Computed values

With ωB97M-V/SMD//B3LYP-D4 with no outer waters and a literature proton hydration energy, we obtain for the aqueous ionization of [Zn(C2H3O2)(H2O)5]⁺ to [Zn(C2H3O2)(OH)(H2O)3] and H⁺ accompanied by H2O loss (ligand, in any protonation state: acetate) (remark: this method missed its lab check; the method's mean absolute error on like measurements is 4.1 log units) an acid ionization constant (pK_a) at 25 °C of 8.1 and a ΔG° of reaction at 25 °C of 46.1 kJ mol⁻¹.
Calculations on the aqueous-phase conversion of [MoO2(C4H4O6)(OH)(H2O)]⁻ to [MoO2(C4H3O6)(OH)(H2O)]²⁻ with release of H⁺ (ligand, in any protonation state: L-tartrate) with ωB97M-V/SMD//B3LYP-D4 with no outer waters and a literature proton hydration energy (remark: this method missed its lab check; the method's mean absolute error on like measurements is 4.1 log units) yield an acid ionization constant (pK_a) at 25 °C of 1.8 and a ΔG° of reaction at 25 °C of 10.1 kJ mol⁻¹.
Calculations on the aqueous-phase conversion of [GeF4(OH)(H2O)]⁻ to [GeF4(OH)2]²⁻ with release of H⁺ with ωB97M-V/C-PCM//B3LYP-D4 with no outer waters and a literature proton hydration energy (remark: the same calculation in ωB97M-V/SMD missed its lab check) yield an acid ionization constant (pK_a) at 25 °C of 7.6.
With ωB97M-V/SMD//B3LYP-D4 with 12 explicit outer waters plus a DLPNO-CCSD(T) correction found without them, we obtain for the aqueous-phase conversion of [TaCl2(OH)4]⁻ to [TaOCl2(OH)3]²⁻ with release of H⁺ (remark: the same calculation in ωB97M-V/SMD missed its lab check; the method's mean absolute error on like measurements is 1.9 log units) an acid ionization constant (pK_a) at 25 °C of -0.2.
With ωB97M-V/SMD//B3LYP-D4 with 12 explicit outer waters, we obtain for the reaction [Al(C6H4O2)(H2O)4]⁺(aq) ⇌ [Al(C6H4O2)(OH)(H2O)3](aq) + H⁺(aq) (ligand, in any protonation state: catecholate) (remark: this method missed its lab check; the method's mean absolute error on like measurements is 1.6 log units) an acid ionization constant (pK_a) at 25 °C of 4.8 and a ΔG° of reaction at 25 °C of 27.4 kJ mol⁻¹.